Computed values

CdGe₇Te₈ [R3m, no. 160] (temperature: 600, bands: hse06, carriers: holes, doping: 19) was studied in perturbation theory (r²SCAN), where its high-frequency dielectric constant used as input to AMSET equals 35.1.
Se₃Sn₂ [Pnma, no. 62] (temperature: 600, bands: hse06, carriers: electrons, doping: 19) was studied in perturbation theory (r²SCAN), where its high-frequency dielectric constant used as input to AMSET equals 11.7.